DFT results

At the LDA level, ordered Sn0.25Si0.75 (P1) (remark: doubtful: it includes the strain energy of another functional's geometry) shows a ΔH_mix from the R-3 end members Si and Sn of 83.80 meV per atom.